Computed values

With r2SCAN+D3(BJ), we obtain for PtBr2ClI (C2/m) a mean electron mass of 0.57 electron masses.
Calculations on Pb$_5$SnPt$_6$ (R32) with r2SCAN+SOC yield a volume of 21.8 Å³ per atom.
Calculations on AgCuN$_2$C$_2$O$_2$ (C2/m) with r2SCAN+D3(BJ) (remark: doubtful: the cell and its end members may not have kept one structure) yield an energy of mixing from AgNCO and CuNCO in the Cmcm structure of -8.845 meV/atom.
With BLYP, we obtain for SnCsH (Ama2) a computed band gap of 0.48 eV.